First-principles data

Task: estimate the HSE06 result for an oxygen–tungsten defect pair (O_S–W_Mo) in 2H-MoS2 (2H polytype, at the measured lattice, charge 0, Cs symmetry, local vibrational mode: the highest of 3).
Answer: harmonic wavenumber ν̃ 570 cm⁻¹

Q: What does ωB97M-V/SMD//B3LYP-D4 with 12 explicit outer waters give for the aqueous-phase conversion of [Ga(C2O4)(H2O)4]⁺ to [Ga(C2O4)(OH)(H2O)3] with release of H⁺ (ligand, in any protonation state: oxalate) (remark: this method missed its lab check; the method's mean absolute error on like measurements is 1.6 log units)?
A: The dissociation constant (pKa, 25 °C) is 4.2 and the standard Gibbs free energy of reaction at 25 °C is 24.2 kJ/mol.

Q: What does PBE0-D3(BJ)/SMD//B3LYP-D4 with no outer waters give for the complexation equilibrium [Pd(H2O)4]²⁺ + C2H3O2⁻ ⇌ [Pd(C2H3O2)(H2O)3]⁺ + H2O in water (ligand, in any protonation state: acetate) (remark: the same calculation in ωB97M-V/SMD missed its lab check; the method's mean absolute error on like measurements is 8.8 log units)?
A: The log stability constant (log₁₀ K) at 25 °C is 16.1.

Task: estimate the HSE06 on r2SCAN geometries result for an In atom (bonded to 5 O; 3.54 Å from the defect) at interstitial H (charge -1; as a hydroxyl; nearest metals In at 2.6 Å, In at 2.7 Å, In at 2.7 Å, In at 3.2 Å and In at 3.2 Å) in amorphous In2O3 (remark: such values missed their lab check, which had only other elements; a learned potential made the glass; it may ionize in a larger cell; metals trap two of the electrons, and in HSE06 such forms are almost never as stable as charge +1; includes a lasting rearrangement of the glass).
Answer: C_Q (e²qQ/h) of ¹¹⁵In 323 MHz